Within PBEsol, Zn2In3MnS8 (space group R-3m, rhombohedral) is found to have a net magnetic moment of 0.29 μB/atom.
Within PBEsol, the neutral C self-interstitial in Si6CGe5 (space group Pm, monoclinic) (24-atom supercell, referenced to the pure elements) is found to have a formation energy of 1.01 eV.
The (10-10) facet of Ti3Co2Cu (space group P-3m1, trigonal) (film thickness 10.9 Å) was studied in BEEF-vdW, where its density of states within about 0.2 eV of the Fermi level equals 1.169 states/eV per atom, its spin polarisation near the Fermi level equals 5.29 % and its largest spin moment on one atom equals 0.338 μB.
Within LDA, substitutional Fe on the Cu site in ScCoCuSn (space group F-43m, cubic) (substituted fraction x = 1/8) (remark: doubtful: it includes the strain energy of another functional's geometry) is found to have a substitution energy of -0.29 eV.
Within r2SCAN, Cs2IrFCl5 (space group I4mm, tetragonal) is found to have a volume of 29.5 Å³/atom.
CaV2O5 (space group P21/m) was studied in PBEsol+DMFT, where its largest lasting moment of a d shell in the paramagnet equals 0.999 μB and its largest instantaneous moment of a d shell equals 1.580 μB.
Substitutional Sb on the Mo site in A15 Mo3Ge (space group Pm-3n, cubic) (substituted fraction x = 1/24) was studied in PBEsol, where its substitution energy equals 2.95 eV.
The (11-20) facet of VTlF2 (space group R-3m, rhombohedral) (film thickness 6.5 Å) was studied in PBEsol, where its density of states within about 0.2 eV of the Fermi level equals 0.429 states/eV per atom, its spin polarisation near the Fermi level equals 44.96 % and its largest spin moment on one atom equals 2.256 μB.
The (100) facet of Na2CN2 (space group C2/m, monoclinic) (film thickness 11.8 Å) was studied in rev-vdW-DF2 (remark: doubtful: it includes the strain energy of another functional's geometry), where its surface energy equals 0.73 J/m2.
Ag2Te2S (space group P-1, triclinic) was studied in HSE03, where its density of states within about 0.4 eV of the Fermi level equals 0.362 states/eV per atom.
Within HISS, the (110) facet of MgLaCuZn (space group F-43m, cubic) (film thickness 7.3 Å) (remark: doubtful: it includes the strain energy of another functional's geometry) is found to have a surface energy of 0.99 J/m2.
Within PBEsol, a (11-20) film of Sc4Pt2CuZn (about 9 Å thick ({110} on the underlying cubic axes)) is found to have a work function of 3.64 eV.
Within r2SCAN+SOC, substitutional Zr on the La site (next to 7 Ga) in La4RhGa3 (space group Pmm2, orthorhombic) (substituted fraction x = 1/16) is found to have a density of states within about 0.4 eV of the Fermi level of 0.853 states/eV per atom.
Within r2SCAN, the (001) facet of Ir2CoGe4 (space group C2/m, monoclinic) (film thickness 11.1 Å) is found to have a density of states within about 0.2 eV of the Fermi level of 0.468 states/eV per atom.
The (11-20) facet of CaZrP2 (space group R3m, rhombohedral) (film thickness 9.4 Å) was studied in optB86b-vdW (remark: doubtful: it includes the strain energy of another functional's geometry), where its surface energy equals 1.35 J/m2.
A neutral Rh-on-Zr antisite in HfZrMoRh (space group F-43m) (32-atom cell) was studied in PBEsol, where its density of states within about 0.4 eV of the Fermi level equals 0.736 states/eV per atom.
corundum-type In2S3 was studied in EV93, where its calculated widest gap near the Fermi level equals 1.027 eV and its calculated gap between filled and empty levels equals 1.027 eV. As measured, In2S3 (β, I41/amd) has a band gap of 2.0 eV.
The (11-20) facet of Ti2TaNbC3 (space group R3m, rhombohedral) (film thickness 4.6 Å) was studied in HSE06, where its density of states within about 0.2 eV of the Fermi level equals 0.425 states/eV per atom.
Within r2SCAN, substitutional Li on the Zn site in La2Pt3Zn2 (space group P21/m, monoclinic) (substituted fraction x = 1/8) is found to have a substitution energy of 0.16 eV.
Within GLLB-SC, Ba2PdPtS12 (space group P-1, triclinic) is found to have a calculated band gap of 1.98 eV.
Within vdW-DF2, Ga4Si2SeS (space group I-4) is found to have a hole mass (harmonic mean over directions) of 0.090 m_e, a shear modulus (Hill average) of 28.86 GPa, a Young's modulus (Hill average) of 71.33 GPa, a highest zone-centre vibration of the computed cell of 373.9 cm⁻¹, a Poisson's ratio (Hill average) of 0.236 and a longitudinal speed of sound in a polycrystal of 4.750 km/s.
The (100) surface of RaAgSF (space group P4/nmm) (4.3 Å film) was studied in PBEsol, where its electron affinity equals 2.83 eV.
Within r2SCAN, HfTi4NbN6 (space group P4mm) is found to have a density of states within about 0.4 eV of the Fermi level of 0.402 states/eV per atom.
Within r2SCAN+rVV10, the (100) surface of ScZrSi (space group P4/nmm) (12.0 Å film) is found to have a work function of 3.52 eV.
The (110) facet of RuNi4Ga5 (space group P4/mmm, tetragonal) (film thickness 6.2 Å) was studied in HSE06, where its work function equals 4.81 eV.
Sr2TiRuO6 (space group Fm-3m, cubic) was studied in r2SCAN (remark: doubtful), where its density of states within about 0.4 eV of the Fermi level equals 0.230 states/eV per atom.
BaSrLaFeO6 (space group F-43m, cubic) was studied in MS2 (remark: not the ground state), where its largest spin moment on one atom equals 2.464 μB.
Within r2SCAN+rVV10, InGa2P3 (space group P2) is found to have a calculated widest gap near the Fermi level of 1.609 eV and a calculated gap between filled and empty levels of 1.609 eV.
Within r2SCAN, substitutional Hf on the Ti site in Ti2NbSn (space group P4/mmm, tetragonal) (substituted fraction x = 1/16) is found to have a lattice constant a of 4.445 Å, a lattice constant c of 3.648 Å, a mean distance from the doped site to its 12 nearest neighbours of 2.995 Å and a change in volume per atom of 0.935 %.
The (010) facet of CdZn4S2Te3 (space group Cm, monoclinic) (film thickness 8.3 Å) was studied in HSE06, where its calculated smallest direct gap equals 2.789 eV.
Within PBEsol, a neutral Fe antisite on the Nb site in NbFeIr2 (space group P4/mmm, tetragonal) (32-atom supercell, referenced to the pure elements) is found to have a formation energy of 1.99 eV.
Substitutional Sn on the Zr site (8-fold site) in Zr3GeO8 (space group I-42m, tetragonal) (substituted fraction x = 1/12) was studied in HSE06, where its substitution energy equals 6.74 eV.